{"compound": "ordered Zr₀.₅Hf₀.₅O₂", "space_group": "No. 14", "method": "PBEsol", "remark": "doubtful", "formation enthalpy [eV atom⁻¹]": -3.48}
{"compound": "AlAs₂Ga₅N₄", "space_group": "No. 156", "method": "PBEsol", "formation enthalpy [eV atom⁻¹]": -0.27}
{"compound": "Bi2RuFeO6", "space_group": "R3", "method": "r2SCAN", "formation enthalpy [eV atom⁻¹]": -1.28}
{"compound": "Sc2Ge2Se5", "space_group": "P-3m1", "method": "rev-vdW-DF2", "formation enthalpy [eV atom⁻¹]": -1.04}
{"compound": "SnC (tin carbide)", "space_group": "No. 194", "method": "LDA", "formation enthalpy [eV atom⁻¹]": 1.42}
{"compound": "AsCl₄N₂P", "space_group": "No. 8", "method": "PET-MAD-S 1.6+D3(BJ) (machine-learned potential)", "formation enthalpy [eV atom⁻¹]": -0.48}
{"compound": "FeVO₄ (iron vanadate)", "space_group": "No. 65", "method": "TPSS", "remark": "doubtful: it includes the strain energy of another functional's geometry", "formation enthalpy [eV atom⁻¹]": -1.78, "observed": "FeVO4 (P-1): formation enthalpy -277.72 kcal/mol, or -2.0072 eV/atom (298 K)"}
{"compound": "AlAsGaSb", "space_group": "No. 156", "method": "PBEsol", "formation enthalpy [eV atom⁻¹]": -0.22}
{"compound": "Ga₂RuSc", "space_group": "No. 225", "method": "SevenNet-0 (machine-learned potential)", "formation enthalpy [eV atom⁻¹]": -0.52}
{"compound": "As₂GaIn₃Sb₂", "space_group": "No. 160", "method": "PBE", "formation enthalpy [eV atom⁻¹]": -0.17}
{"compound": "Cu₃MgO₄", "space_group": "No. 215", "method": "MACE-MPA-0 (machine-learned potential)", "formation enthalpy [eV atom⁻¹]": -1.07}
{"compound": "Al₃AsP₂", "space_group": "No. 156", "method": "r2SCAN", "formation enthalpy [eV atom⁻¹]": -0.70}
{"compound": "CaLiNiP₂", "space_group": "No. 119", "method": "r2SCAN", "remark": "doubtful: it includes the strain energy of another functional's geometry", "formation enthalpy [eV atom⁻¹]": -0.93}
{"compound": "AlAuTe₂", "space_group": "No. 164", "method": "PBEsol", "formation enthalpy [eV atom⁻¹]": -0.09}
{"compound": "GeNi₃OS₄", "space_group": "No. 187", "method": "PBE", "formation enthalpy [eV atom⁻¹]": -0.23}
{"compound": "ZnPtAs2", "space_group": "R3m", "method": "PET-MAD-S 1.6 (machine-learned potential)", "formation enthalpy [eV atom⁻¹]": -0.10}
{"compound": "LaNbO₆Pb₂", "space_group": "No. 123", "method": "PBEsol", "formation enthalpy [eV atom⁻¹]": -1.93}
{"compound": "anti-NiAs-type niobium nitride", "system": "starting from the NiAs-type structure", "method": "PBE", "formation enthalpy [eV atom⁻¹]": -1.01, "observed": "NbN (phase not stated): formation enthalpy -59 kcal/mol (298 K)"}
{"compound": "sinoite (disilicon dinitride oxide)", "method": "r2SCAN", "remark": "doubtful: it includes the strain energy of another functional's geometry", "formation enthalpy [eV atom⁻¹]": -1.76, "observed": "formation enthalpy -1.84 eV/atom (sinoite, 298.15 K)"}
{"compound": "Mg2PbZn3Te6", "space_group": "P3m1", "method": "LDA", "remark": "doubtful: it includes the strain energy of another functional's geometry", "formation enthalpy [eV atom⁻¹]": -0.45}
{"compound": "W₃Zn₄Zr₃", "space_group": "No. 38", "method": "PET-OMAD-S (machine-learned potential)", "formation enthalpy [eV atom⁻¹]": 0.10}
{"compound": "K2SiO3", "space_group": "C2/c", "method": "PBE", "formation enthalpy [eV atom⁻¹]": -2.12, "observed": "K2SiO3 (phase not stated): formation enthalpy -365.9 kcal/mol (298 K)"}
{"compound": "CoPdRuSi₆", "space_group": "No. 156", "method": "PBEsol", "formation enthalpy [eV atom⁻¹]": -0.41}
{"compound": "S₆Sn₂Ti", "space_group": "No. 164", "method": "optB88-vdW", "formation enthalpy [eV atom⁻¹]": -0.80}
{"compound": "Ag₆CdCl₈", "space_group": "No. 225", "method": "PBEsol", "formation enthalpy [eV atom⁻¹]": -0.56}
{"compound": "ZrTiGe2", "space_group": "R-3m", "method": "PBE", "formation enthalpy [eV atom⁻¹]": -0.60}
{"compound": "Ir₂Si", "space_group": "No. 194", "method": "r2SCAN", "remark": "doubtful: it includes the strain energy of another functional's geometry", "formation enthalpy [eV atom⁻¹]": -0.31}
{"compound": "Al₃SSe₂", "space_group": "No. 8", "method": "PET-OMat-S+D3(BJ) (machine-learned potential)", "formation enthalpy [eV atom⁻¹]": -0.73}
{"compound": "NbO₄Ti", "space_group": "No. 4", "method": "PBEsol", "formation enthalpy [eV atom⁻¹]": -2.87}
{"compound": "monoclinic B₃Ni₄", "method": "PBE+rVV10L", "remark": "doubtful: it includes the strain energy of another functional's geometry", "formation enthalpy [eV atom⁻¹]": -0.29, "observed": "B3Ni4 (orthorhombic, Pnma): formation enthalpy -179.1 kJ/mol (298 K)"}
{"compound": "CrHO₂", "space_group": "No. 63", "method": "r2SCAN+rVV10", "remark": "doubtful: it includes the strain energy of another functional's geometry", "formation enthalpy [eV atom⁻¹]": -1.94, "observed": "Cr2O3(H2O) (phase not stated): formation enthalpy -358 kcal/mol (298 K)"}
{"compound": "CdMn", "space_group": "No. 221", "method": "PET-OMat-S (machine-learned potential)", "formation enthalpy [eV atom⁻¹]": 0.28}